Simulation summary

1. B4N3P (Pmm2): PBE+D3(BJ) lowest optical phonon at the zone centre (negative if imaginary) -203.3 cm⁻¹
2. chalcopyrite BeGeP₂, uniaxial [001] strain of +1.5%: PET-OMat-S (machine-learned potential) lowest optical phonon at the zone centre (negative if imaginary) 137.5 cm⁻¹
3. B2 HfOs, +1% (111) biaxial strain: MACE-MPA-0 (machine-learned potential) lowest optical phonon at the zone centre (negative if imaginary) 128.9 cm⁻¹
4. CGe₂Pb₃ (I-4m2): PET-OMat-S (machine-learned potential) lowest optical phonon at the zone centre (negative if imaginary) 30.12 cm⁻¹
5. B1 rubidium fluoride, -1% (110) biaxial strain: RPBE+D3 lowest optical phonon at the zone centre (negative if imaginary) 136.4 cm⁻¹
6. C₅Si₃ (P-43m), (001)-plane biaxial strain: -2.25%, cell clamped out of plane: GFN1-xTB (tight binding) lowest optical phonon at the zone centre (negative if imaginary) 353.0 cm⁻¹
7. BiGeInTe₄, free-standing 2D crystal: r2SCAN lowest optical phonon at the zone centre (negative if imaginary) -44.00 cm⁻¹
8. cesium aluminum niobium bromide Cs₄AlNbBr₁₂ (R-3m): SevenNet-l3i5 (machine-learned potential) lowest optical phonon at the zone centre (negative if imaginary) 14.08 cm⁻¹